Task: estimate the DFT-PBEsol result for Co_4/θ-TaN(0001) with 1 ML NH occupying the next N sites (most favorable lying-down configuration) (remark: an idealized termination).
Answer: minimum Co–Co distance within the cluster 2.35 angstrom, shortest distance to a surface N atom 1.77 angstrom, overall charge state of the cluster from Bader charge analysis 1.25 e, m$_s$ of the cluster (Hirshfeld, net) 0.0 Bohr magnetons and cluster/support interaction energy with the isolated cluster kept at its adsorbed geometry (positive for attraction) 8.53 eV

Task: estimate the r²SCAN+rVV10 result for Co_4 on TiN(111) terminated by a complete O layer in the sites of the next N layer, with one-third of the O atoms carrying H (most favorable lying-down configuration) (remark: an idealized termination).
Answer: minimum Co–Co distance within the cluster 2.27 angstrom, shortest distance to a surface O atom 1.92 angstrom, overall charge state of the cluster from Bader charge analysis 1.01 e, m$_s$ of the cluster (Hirshfeld, net) 8.9 Bohr magnetons and cluster/support interaction energy with the isolated cluster kept at its adsorbed geometry (positive for attraction) 3.79 eV